{"formula": "freestanding anatase-phase (I41/amd) TiO2 nanosheet with (101) faces and 6 cation layers", "case": "dopants in the second cation layer: 2 In for Ti and 1 O vacancy in a bare 2×1 cell of 39 Å²", "xc": "r2SCAN on r2SCAN+rVV10 geometries", "remark": "not checked against measurements", "solution energy (taking up bixbyite In2O3 and giving off rutile TiO2) [eV per In]": 1.372, "doping-induced shift of the dopant-side vacuum level relative to the far-side vacuum level [eV]": -0.49}
{"formula": "NiGa", "sg": "Pm-3m", "case": "cleavage on the (100) plane, cut between atomic planes 1.44 Å apart, with Ga outermost on one side and Ni on the other", "xc": "DFT (r2SCAN)", "remark": "r2SCAN probably overstates the clean faces' magnetism", "largest local moment μ_max for a cleavage gap opened by 2.6 Å without relaxation [Bohr magnetons]": 0.38, "largest local moment μ_max for a cleavage gap opened by 3.6 Å without relaxation [Bohr magnetons]": 0.42, "largest site magnetic moment with the two halves moved rigidly far apart [Bohr magnetons]": 0.42}
{"formula": "(0001) face of ruthenium with 25% of its hcp hollows filled by oxygen in a 2×2 superstructure", "case": "Br atom (bonded to Ti, and to 2 Ru of the surface; Br-Ti 2.61 Å, Br-surface Ru 2.60 to 2.75 Å) of intact adsorbed TiBr4, adsorbed at an areal density of 0.99/nm²", "xc": "RPBE ΔSCF on r2SCAN+rVV10 geometries", "remark": "not checked against measurements; partly dissociated, with a bond stretched by over 18%; at best metastable, as a reacted form is lower; a bond of the surface opens", "Br 3d5/2 binding energy shift relative to Br bonded to Ti in gas-phase TiBr4 (work function of the adsorbate-free surface added) [eV]": -1.46}
{"formula": "Si–N bond cleavage in the silicon nitride cluster model SiH(OH)2-NHSiH3 by HF with HCl in aqueous solution", "case": "associative reaction path, 1 M etchant as a preformed complex, 3 added explicit waters", "xc": "PBE0-D3(BJ)/SMD//B3LYP-D4", "remark": "this method missed its lab check; ωB97M-V's Si-N barriers are far below those from measured etch rates", "largest free energy barrier at 25 °C measured from the reactants or any preceding minimum [kJ mol⁻¹]": 26.7, "base-10 logarithm of the per-bond Eyring rate in s⁻¹ at 25 °C and a pre-associated etchant concentration of 1 mol L⁻¹": 8.1}
{"formula": "CH2 adsorbed on the Mo(110) surface at an ethylbenzene precoverage of 1.7 nm⁻²", "case": "1.75 nm² cell, PhEt: ethylbenzene", "xc": "RPBE//rev-vdW-DF2", "remark": "the same calculation in rev-vdW-DF2 missed its lab check on clean surfaces; the search may have missed a lower arrangement of the layer", "formation energy referenced to gas-phase CH4 and H2 [eV]": 0.81}
{"formula": "zinc-blende GeSi", "case": "point defect Co_Si, an ordered alloy, charge -2, spin 3/2, about Td symmetry, nucleus: Ge with 4 Si at 2.39 to 2.41 Å, 6.05 Å from the atom with the most spin, mean of 12 alike", "xc": "r2SCAN on HSE06 geometries", "spin density integrated over the atom's Voronoi cell [electrons]": 0.013}
{"formula": "amorphous GaZnO_x (Ga/Zn = 1/1)", "case": "Ga atom (bonded to 4 O; 3.83 Å from the defect) at an O vacancy with one H 2.2 Å away (charge -1; as H on metal; the missing O was bonded to 2 Ga and 2 Zn; the metals nearest to the vacant site are Ga at 1.4 Å, Ga at 1.6 Å, Zn at 2.1 Å, Zn at 2.6 Å and Zn at 2.7 Å)", "xc": "LAK on r2SCAN geometries", "remark": "such values missed their lab check; a learned potential made the glass; metals trap two of the electrons", "⁷¹Ga quadrupolar coupling constant C_Q [MHz]": 23.8}
{"formula": "gaseous AlF(NH2)2", "case": "name: diamidofluoroaluminium", "xc": "G0W0@ωB97X-D3(BJ)//ωB97X-D3(BJ)", "remark": "not checked against measurements", "ionization energy of occupied level 2, counted from the highest, degenerate levels grouped [eV]": 10.6, "ionization energy of occupied level 3, counted from the highest, degenerate levels grouped [eV]": 13.8, "ionization energy of occupied level 4, counted from the highest, degenerate levels grouped [eV]": 14.7, "ionization energy of occupied level 5, counted from the highest, degenerate levels grouped [eV]": 14.8, "ionization energy of occupied level 6, counted from the highest, degenerate levels grouped [eV]": 16.5, "ionization energy of occupied level 7, counted from the highest, degenerate levels grouped [eV]": 16.7}
{"formula": "Al3Ru2", "sg": "I4/mmm", "case": "free-standing (110) nanofilm (thickness 1.31 nm), 6 atomic layers thick, [1-10] transport direction, T = 300 K", "xc": "PBEsol + non-self-consistent spin-orbit coupling on rescaled r2SCAN geometries", "remark": "not checked against measurements", "ballistic-limit G/W (chemical potential shift Δμ = -0.2 eV) [G₀/nm]": 8.94, "ballistic-limit G/W (chemical potential shift Δμ = -0.1 eV) [G₀/nm]": 7.65, "ballistic-limit G/W (chemical potential shift Δμ = +0.1 eV) [G₀/nm]": 6.41, "ballistic-limit G/W (chemical potential shift Δμ = +0.2 eV) [G₀/nm]": 5.04}
{"formula": "InGaZnO4 in a low-density amorphous state at 5.24 g/cm³", "case": "O atom (neighbours Ga at 1.96 Å (which has 5 O), In at 2.08 Å (5 O), In at 2.14 Å (4 O); 3.33 Å from the defect) at an O vacancy holding one H (charge 0; as H on metal; the missing O was bonded to 2 In and 1 Ga; nearest metals Ga at 2.0 Å, In at 2.3 Å, In at 2.9 Å, Ga at 3.0 Å and In at 3.5 Å)", "xc": "DFT (r2SCAN)", "remark": "a learned potential made the glass; it may ionize in a larger cell; this form is never the stable one in HSE06", "site-projected s spin magnetisation (PAW sphere) [electrons]": 0.006, "on-site p spin magnetisation within the PAW radius [electrons]": 0.057}
{"formula": "bare Ge(100) in the p(2×2) buckled-dimer reconstruction", "case": "Si atom (bonded to H and 3 N) of intact adsorbed SiH(NMe2)3, adsorbed at an areal density of 0.78/nm²", "xc": "r2SCAN ΔSCF on r2SCAN+rVV10 geometries", "remark": "not checked against measurements", "Si 2p3/2 core-level shift relative to Si bonded to H and 3 N in gas-phase SiH(NMe2)3 [eV]": 1.28, "initial-state part of the Si 2p3/2 shift (relative to Si bonded to H and 3 N in gaseous SiH(NMe2)3) [eV]": 3.05, "final-state (screening) part of the Si 2p3/2 shift (relative to Si bonded to H and 3 N in gaseous SiH(NMe2)3) [eV]": -1.77}
{"formula": "amorphous GaZnO_x (Ga/Zn = 5/1)", "case": "Ga atom (bonded to 4 O; 2.86 Å from the defect) at interstitial H (charge -1; as H on metal; nearest metals Ga at 1.5 Å, Ga at 2.5 Å, Ga at 2.8 Å, Ga at 2.9 Å and Ga at 2.9 Å)", "xc": "DFT (r2SCAN)", "remark": "such values missed their lab check; a learned potential made the glass; usually not the lowest form at this charge; includes a lasting rearrangement of the glass", "⁷¹Ga quadrupolar coupling constant C_Q [MHz]": 11.9, "quadrupole asymmetry parameter η": 0.81}
{"formula": "ditungsten carbide", "sg": "P-31m", "case": "point defect Ta_W, chemical potentials bounded by the elemental phases or spontaneous vacancy formation, competing compounds not considered", "xc": "optB86b-vdW on r2SCAN geometries", "remark": "not checked against measurements", "Ta impurity formation energy in the W-rich limit, referenced to bulk Ta [eV]": -1.06, "Ta impurity formation energy in the C-rich limit, referenced to bulk Ta [eV]": -1.14}
{"formula": "magnesium and tungsten co-doped zinc blende AlN, 12.5 at.% Mg and 4.17 at.% W on the cation sublattice", "case": "relaxed lattice parameters and positions (zero stress), one Al40Mg6W2N48 SQS, no configurational averaging", "xc": "r2SCAN+rVV10", "Bader charge of Al (average) [e]": 2.49, "Bader charge of Mg (average) [e]": 1.69, "Bader charge of W (average) [e]": 2.48, "Bader charge of N (average) [e]": -2.39}
{"formula": "hydroxylated α-cristobalite SiO2(101) (single silanols, 4.9 OH/nm²)", "case": "reaction B-O-H* + TiCl4 → B-O-TiCl3* + HCl (next cycle's ligand exchange; following O-H* + BCl3 → O-BCl2* + HCl and then O-BCl2* + H2O → O-BCl(OH)* + HCl and then O-BCl(OH)* + H2O → O-B(OH)2* + HCl; the grafted B is bonded to one O of the surface), lateral cell size 1.63 nm²", "xc": "transition-state theory on r2SCAN+rVV10", "remark": "this method missed its lab check on barriers", "lg(k/s⁻¹) for passage over the barrier from the adsorbed state at 300 °C": 6.9, "lg(k/s⁻¹) for passage over the barrier from the adsorbed state at 400 °C": 7.8}
{"formula": "single Pt_Al defect 2.9 Å beneath the Al-terminated NiAl(100) surface", "xc": "r2SCAN+rVV10 on rescaled rev-vdW-DF2 geometries", "remark": "the same calculation in rev-vdW-DF2 missed its lab check on pure metals", "seg. energy (ref. like site at depth 5.7 Å, negative favors this site) [eV]": -0.60}
{"formula": "AlH2(N(CH3)2) adsorbed on Al/Cu-terminated θ-CuAl2(101)", "xc": "rev-vdW-DF2", "d_min(Al–Cu), adsorbate Al to surface Cu [Å]": 2.40, "minimum Al-Al bond length between adsorbate and surface [Å]": 2.81, "d_min(N–Al), adsorbate N to surface Al [Å]": 1.98, "d_min(H–Al), adsorbate H to surface Al [Å]": 1.82, "internal Al-N bond length of the adsorbate [Å]": 1.99, "internal C-N bond length of the adsorbate [Å]": 1.48}
{"formula": "clean (2×2) adatom-reconstructed Si(111) surface, with rest atoms, after uptake of 5.2 Cl atoms/nm²", "case": "A = 1.53 nm² per surface cell", "xc": "r2SCAN+rVV10", "remark": "a rebuilt layer, which a real surface needn't reach; this method missed its lab check on level shifts", "valence-band maximum (VBM) of the upper half-slab on the absolute vacuum scale [eV]": -5.69, "CBM of the slab's upper half vs. vacuum [eV]": -4.65}
{"formula": "wurtzite aluminum nitride", "case": "Mg_Al-V_N complex, charge -1, spin 1/2, about Cs symmetry, nucleus: Al with 3 N at 1.90 to 1.94 Å, 3.12 Å from the atom with the most spin, mean of 2 alike", "xc": "DD-PBE0 on HSE06 geometries", "quadrupole coupling constant C_Q(²⁷Al) [MHz]": 5.44, "spin density integrated over the atom's Voronoi cell [electrons]": 0.134}
{"formula": "MgZnO2 (Pmc2₁) containing 6.6×10²⁰ cm⁻³ Si dopants on Mg sites (Si occupancy of 3.12% of the Mg sites)", "case": "ordered alloy, neutral dopants in a periodic supercell, undoped r2SCAN lattice parameters, without SOC", "xc": "TASK on r2SCAN geometries", "remark": "not checked against measurements", "E_v(doped) − E_v(undoped) for the lowest sublevel of the split edge [eV]": -0.041, "SW of the lowest VBM sublevel [%]": 26, "doping-induced shift of the second-lowest VBM-derived level [eV]": 0.038, "spectral weight in the next-to-lowest level arising from valence band edge splitting [%]": 57}
{"formula": "the gas-phase dissociative electron attachment e⁻ + AsH(NEtMe)2 → AsH(NEtMe)⁻ + NEtMe", "xc": "ωB97M-V//ωB97X-D3(BJ)", "remark": "not checked against measurements", "thermochemical threshold at 0 K [eV]": 1.32}
{"formula": "ZnO (P63mc) with V on 6.25% of the Zn sites (2.6×10²¹ cm⁻³)", "case": "periodic array of neutral dopants, at the undoped r2SCAN lattice, no spin-orbit coupling", "xc": "LAK on r2SCAN geometries", "remark": "the same calculation in HSE06 missed its lab check", "Burstein–Moss shift of the undoped host at the same electron concentration in the rigid-band approximation [eV]": 1.965, "rigid-band electron optical effective mass of the undoped host at equal carrier density [m_0]": 0.579, "unscreened plasma energy E_p for an equal density of conduction electrons in the frozen band structure of the undoped crystal [eV]": 2.51}
{"formula": "TiN(111) terminated by a full NH layer at the next N lattice sites", "case": "reaction N-H* + TiI4 → N-TiI3* + HI (first ligand exchange), lateral cell area of 0.93 nm²", "xc": "r2SCAN+rVV10", "remark": "not checked against measurements", "reaction energy ΔE, separated reactants → separated products [eV]": -0.53, "energy of reaction from isolated reactants to isolated products, at the best site identified [eV]": -1.21}
{"formula": "the reaction CH3CH2CH2C* → CH3CH2CHC* + H* on Si-terminated HfSi(210) (axes b < c < a)", "xc": "harmonic transition-state theory on r2SCAN+rVV10//rev-vdW-DF2", "remark": "the same calculation in rev-vdW-DF2 missed its lab check on barriers", "log10(k_1/s⁻¹), forward step, T = 200 °C": 7.8, "log10(k_1/s⁻¹), forward step, T = 300 °C": 8.8, "log10(k_1/s⁻¹), forward step, T = 400 °C": 9.4, "log10 k_b (s⁻¹ per site, unit coverages) at 300 °C": 9.4}
{"formula": "La substituted at the W position in non-crystalline W2C", "case": "arithmetic mean over sites", "xc": "RPBE on r2SCAN geometries", "remark": "not checked against measurements; a learned potential made the glass; some hops differ from the host atom's; only 2 sites gave a value; sites were chosen for an easy hop of the host's atom", "dopant–vacancy pair binding energy, adjacent W vacancy, positive if attractive [eV]": 1.52}
{"formula": "β-gallium oxide", "sg": "C2/m", "case": "point defect As_Ga, Ga site, CN = 4 (O), d_avg = 1.84 Å, M = 0 μB (q = +2), 1 μB (q = +1)", "xc": "hybrid DFT (HSE06)", "remark": "one charge is never the lowest (negative U); the host also self-traps holes; such barriers missed their lab check, and real ones can be far lower", "classical barrier for hole capture at charge state +1 (configuration-coordinate diagram) [eV]": 0.40}
{"formula": "β-silicon nitride", "case": "Ti_Si-V_N complex, N sublattice position coordinated by 3 Si atoms, mean separation 1.73 Å, total spin magnetization 0 μB (charge state +3), 1 μB (charge state +2), metastable state of the +3 defect", "xc": "DFT (r2SCAN)", "remark": "one charge is never the lowest (negative U); one charge would lose its carrier to a band; this method missed its lab check", "(+3/+2) CTL above the VBM [eV]": -0.31, "(+3/+2) CTL below the CBM [eV]": 5.30}
{"formula": "ligand redistribution ZrF4(g) + SiCl4(g) → ZrClF3(g) + SiCl3F(g)", "xc": "r2SCAN-D4//ωB97X-D3(BJ)", "remark": "not checked against measurements; part of the path wasn't followed, so the barrier may be higher", "enthalpy of the singlet transition state relative to the separated reactants at 298 K [kJ mol⁻¹]": 44.6}
{"formula": "bilayer of GaSe-type GaInTe2 (Te-Ga-In-Te from the bottom) midway between AbbA BccB and AbbA CaaC stacking", "case": "stacking listed bottom to top, anions in uppercase", "xc": "optB86b-vdW", "remark": "not checked against measurements; sensitive to the choice of valence shells", "ΔE_stack w.r.t. AbbA BccB [meV per unit cell]": 25.46, "vdW gap d_vdW (atomic plane to atomic plane) [Å]": 3.469}
{"formula": "a free-standing (100) film of 8 cation layers cut from tetragonal (P42/nmc) Hf0.5Zr0.5O2", "case": "indexed on a 3.6 × 3.6 × 5.2 Å cell, Hf and Zr in alternate planes, with 3 HF taken up on each face per 37 Å² cell", "xc": "r2SCAN+rVV10", "remark": "not checked against measurements; it may have no barrier to the lower form; only metastable", "magnitude of the cation off-centring relative to the anions, parallel to the surface, at the centre of the film [Å]": 0.084, "out-of-plane cation–anion polar displacement magnitude δ_⊥ at the film center [Å]": 0.025}
{"formula": "solution-phase equilibrium C2H7NO + [Sn(C2H8NO)(OH)(H2O)3]²⁺ ⇌ [Sn(C2H8NO)2(OH)2]²⁺ + 2 H2O (solvent: water)", "case": "ligand, in any protonation state: ethanolamine", "xc": "ωB97M-V/C-PCM//B3LYP-D4 with no outer waters", "remark": "the same calculation in ωB97M-V/SMD missed its lab check", "log10 of the stability constant at 25 °C": 8.4}
{"formula": "single nitrogen vacancy near the interface of fully strained Al0.5Ga0.5N on (0001)-oriented GaN", "case": "3.6 Å deep in GaN from interface 2, the N-polar (000-1) face of GaN in contact with Al0.5Ga0.5N, 4-fold Ga coordinated", "xc": "HISS", "remark": "one site in one model; the same calculation in HSE06 missed its lab check", "effective correlation energy U for defect charge q = +2 [eV]": -0.09, "effective correlation energy U for defect charge q = +1 [eV]": 2.75, "effective correlation energy U for defect charge q = 0 [eV]": 0.05}